Q: What does PBEsol give for PtPdTe2Se2 (Pc)?
A: The Hill shear modulus is 27.45 GPa, the isotropic Young's modulus in the Voigt–Reuss–Hill (VRH) scheme is 75.67 GPa, the Hill-averaged Poisson ratio is 0.378, the longitudinal acoustic velocity (polycrystalline average) is 3.902 km/s, the vt (polycrystal) is 1.727 km/s and the Debye temperature derived from elastic moduli is 208.7 K.

Task: estimate the EAM (force field) result for Ti₁₂FeCo₃ (C2/m).
Answer: Hill shear modulus 30.87 GPa, isotropic Young's modulus in the Voigt–Reuss–Hill (VRH) scheme 85.34 GPa, maximum zone-centre phonon frequency ω_max of the modelled cell 328.5 cm⁻¹, Hill-averaged Poisson ratio 0.382, longitudinal acoustic velocity (polycrystalline average) 5.559 km/s and vt (polycrystal) 2.429 km/s

Q: What does SevenNet-l3i5 (machine-learned potential) give for spinel MgGa₂O₄?
A: The Hill shear modulus is 70.40 GPa, the isotropic Young's modulus in the Voigt–Reuss–Hill (VRH) scheme is 184.3 GPa, the C11 is 216.2 GPa, the C12 is 133.3 GPa, the C44 is 100.4 GPa and the Hill-averaged Poisson ratio is 0.309.
Experimentally, MgGa2O4 (Fd-3m) has a C11 of 280.18 GPa (spinel, single crystal, 295 K, resonant ultrasound spectroscopy), a C12 of 148 GPa (spinel, single crystal, 295 K, resonant ultrasound spectroscopy) and a C44 of 129.9 GPa (spinel, single crystal, 295 K, resonant ultrasound spectroscopy).

Task: estimate the MACE-MPA-0 (machine-learned potential) result for PdNi₅Te₄Se₄ (Imm2).
Answer: Hill shear modulus 21.90 GPa, isotropic Young's modulus in the Voigt–Reuss–Hill (VRH) scheme 60.34 GPa, maximum zone-centre phonon frequency ω_max of the modelled cell 225.8 cm⁻¹, formation energy referenced to the F4̄3m phases of PdNi₅Se₈ and PdNi₅Te₈ 9.386 meV/atom, Hill-averaged Poisson ratio 0.378 and longitudinal acoustic velocity (polycrystalline average) 3.958 km/s